Formula & Symmetry & Case & Theory & Remark & ¹¹⁵In isotropic hyperfine constant [MHz] & ¹¹⁵In dipolar hyperfine coupling T (A∥ = A_iso + 2T) [MHz] \\
\hline
bixbyite indium oxide & No. 206 & gold substituting for indium, charge +1, spin 1/2, on the In site with 6 O at a mean 2.18 Å, about Ci symmetry, nucleus: In with 6 O at 2.12 to 2.27 Å, 3.35 Å from the atom with the most spin, mean of 2 alike & PBEsol on HSE06 geometries & this charge is never the stable one; the isotropic part lacks core polarization & -10.4 & 0.06 \\